Simulation summary

Compound; Space group; System; Theory; Remark; Result
PbBeZnSe3; P3m1; -; GLLB-SC; -; hole mass (harmonic mean over directions) 0.457 m_e
GeH2I2; C2/m; -; HSE; doubtful; hole mass (harmonic mean over directions) 1.165 m_e
SrZrTeO6; P312; -; GGA-PBEsol; -; "hole mass (harmonic mean over directions) 5.494 m_e; shear modulus (Hill average) 41.96 GPa; Young's modulus (Hill average) 109.3 GPa; elastic constant C11 208.4 GPa; elastic constant C12 108.8 GPa"
lanthanum yttrium oxide (LaYO3); P-6m2; ε_biax = -1.6% in the (0001) plane; GGA-PBEsol; -; "hole mass (harmonic mean over directions) 1.549 m_e; energy relative to the unstrained cell 7.089 meV/atom; mean in-plane stress, positive in tension -3.466 GPa"
gamma-selenium(IV) oxide; -; ε_biax = -2% in the (001) plane; rev-vdW-DF2; doubtful; hole mass (harmonic mean over directions) 2.471 m_e
C14H26PdO6; P-1; -; HSE; doubtful; hole mass (harmonic mean over directions) 6.375 m_e
RbPbRhF6; F-43m; at 2 GPa; GGA-PBEsol; doubtful; hole mass (harmonic mean over directions) 4.901 m_e
Y2Bi4O9; C2/m; -; EV93; doubtful; hole mass (harmonic mean over directions) 2.623 m_e
RbLi2BrCl2; Immm; -1.6% uniaxial strain parallel to [010]; DFT-LDA; doubtful; hole mass (harmonic mean over directions) 0.995 m_e
urea phase IV (CH4N2O); -; -; vdW-DF3-opt2; -; hole mass (harmonic mean over directions) 2.871 m_e
C18H14N2S4; P21/c; ε_biax = -1% in the (100) plane; r²SCAN+D4; doubtful; hole mass (harmonic mean over directions) 4.069 m_e
In3Ga4P6As; Cm; -; r²SCAN; -; hole mass (harmonic mean over directions) 0.201 m_e